DFT results

BaO2Sr (R-3m)
functional: an optimally tuned hybrid with spin-orbit coupling
calculated bandgap: 4.7 eV

CdCu2S3SeSn (Cm)
functional: HSEsol
calculated bandgap: 1.0 eV

Nb6O16Sr (Cm)
functional: r2SCANh
calculated bandgap: 3.5 eV

Cl4LiMgNa (Imma)
functional: DFT-HSE06
calculated bandgap: 6.5 eV